Simulation summary

compound & symmetry & case & functional & result & experiment \\
\hline
orthorhombic Li$_{3}$TaSe$_{2}$Te$_{2}$ & #35 & - & DFT (PBEsol) & volume 32.3 Å³/atom & - \\
Au5Ag & P2/m & -1.2% biaxial strain in the (001) plane & PET-OMAD-S (machine-learned potential) & E(ε) − E(0) 2.502 meV/atom; mean biaxial stress (tension positive) -2.098 GPa & - \\
rhombohedral MoRu & #166 & on the lattice of TaRu & r2SCAN meta-GGA & electronic density of states near the Fermi level (within about 0.2 eV) 1.480 states/eV per atom; average electron speed at the Fermi level 4.467 10⁵ m/s & - \\
wurtzite magnesium monoxide & #186 & - & GW (G₀W₀@PBE) & computed band gap 5.66 eV & MgO (magnesia, Fm-3m): band gap 7.8 eV \\